Simulation summary

ZrNiRu2B (space group P4/mmm, tetragonal) by r2SCAN -> wavelength of the dip in R(λ) 660 nm, reflectivity at the bottom of the spectral dip 50 %
Sc2Ni2Sn (space group Cmmm) by r2SCAN -> wavelength of the dip in R(λ) 550 nm, reflectivity at the bottom of the spectral dip 47 %
CaLa2Ga6 (space group P6/mmm, hexagonal) by r2SCAN -> wavelength of the dip in R(λ) 540 nm, reflectivity at the bottom of the spectral dip 43 %
Ti5Al2C3 (space group R-3m) by r2SCAN -> wavelength of the dip in R(λ) 510 nm, reflectivity at the bottom of the spectral dip 45 %
Mg3Pd2Ag2 (space group C2/m, monoclinic) by r2SCAN -> wavelength of the dip in R(λ) 400 nm, reflectivity at the bottom of the spectral dip 38 %
Mn2CoIr (space group I-4m2, tetragonal) by r2SCAN -> wavelength of the dip in R(λ) 570 nm, reflectivity at the bottom of the spectral dip 53 %
Zr2MoIr (space group Fm-3m, cubic) by r2SCAN -> wavelength of the dip in R(λ) 540 nm, reflectivity at the bottom of the spectral dip 50 %
Hf2Se3 (space group P21/m, monoclinic) by r2SCAN -> wavelength of the dip in R(λ) 590 nm, reflectivity at the bottom of the spectral dip 19 %
Sr2Ag3In4Al (space group P-4m2) by r2SCAN -> wavelength of the dip in R(λ) 470 nm, reflectivity at the bottom of the spectral dip 47 %
Ca2RhCu3Ge4 (space group P-4m2, tetragonal) by r2SCAN -> wavelength of the dip in R(λ) 430 nm, reflectivity at the bottom of the spectral dip 38 %
CaPt2Al4 (space group Pnma, orthorhombic) by r2SCAN -> wavelength of the dip in R(λ) 430 nm, reflectivity at the bottom of the spectral dip 35 %
Hf2Ni3Sn2 (space group R3m) by r2SCAN -> wavelength of the dip in R(λ) 390 nm, reflectivity at the bottom of the spectral dip 39 %
HoAsS (space group Pnma, orthorhombic) by r2SCAN -> wavelength of the dip in R(λ) 420 nm, reflectivity at the bottom of the spectral dip 32 %
SnP4 (space group P21/c, monoclinic) by r2SCAN -> wavelength of the dip in R(λ) 460 nm, reflectivity at the bottom of the spectral dip 43 %
BiIn4SnSe8 (space group R3m, rhombohedral) by r2SCAN+rVV10 -> wavelength of the dip in R(λ) 690 nm, reflectivity at the bottom of the spectral dip 24 %
AuSbAs (space group P213, cubic) by r2SCAN -> wavelength of the dip in R(λ) 510 nm, reflectivity at the bottom of the spectral dip 57 %